Simulation summary

Ru24Ta36N40 in amorphous form, rapidly cooled from the liquid state | PBEsol (remark: not fully relaxed; a learned potential made the glass) | d_min(Ru–Ru): 2.42 Å | minimum Ru–Ta nearest-neighbour separation: 2.36 Å | minimum Ru–N nearest-neighbour separation: 1.95 Å | d_min(Ta–Ta): 2.72 Å | minimum Ta–N nearest-neighbour separation: 1.88 Å | d_min(N–N): 2.42 Å
Ru35W65 in amorphous form, rapidly cooled from the liquid state | PBEsol (remark: one sample is partly crystalline; a learned potential made the glass) | d_min(Ru–Ru): 2.43 Å | minimum Ru–W nearest-neighbour separation: 2.40 Å | d_min(W–W): 2.44 Å